Computed values

Formula; Functional; Shortest N–Ni bond length between adsorbate and surface [Å]; N–N bond length in the adsorbate [Å]; Internal N-H bond length of the adsorbate [Å]
NH₂N(ads) on Ni(111); rev-vdW-DF2; 1.83; 1.35; 1.02